Computed values

r2SCAN+rVV10 shifted to the HSE06 gap predicts that Cs3Bi3SnS8 (space group R-3m) has a refractive index n (λ → ∞) of 2.56, an ε_inf of 6.58, a refractive index at 589 nm of 2.80, a static electronic birefringence of 0.214, a birefringence Δn at 589 nm of 0.311 and an optical absorption edge at 1 μm⁻¹ (direct transitions only) of 2.46 eV.
DFT-r2SCAN gives SrPd (space group Pnma) an average net Bader charge per Sr atom of 1.30 e and an average net Bader charge per Pd atom of -1.30 e.